DFT results

A neutral Zn-on-Mg antisite (site 1 of 2) in ZnMg5O6 in R32 (simulation box of 48 atoms) was studied in DFT-r2SCAN, where its average outward relaxation of the first-neighbor shell around the defect equals 0.022 Å and its maximum host-atom displacement Δr_max equals 0.043 Å.
Experiment gives AgInO2 (R-3m) a band gap of 1.9 eV (α, delafossite). Within rSCAN, 3R-silver indium oxide is found to have a theoretical maximum gap around the Fermi energy of 0.733 eV and a theoretical occupied-unoccupied gap of 0.733 eV.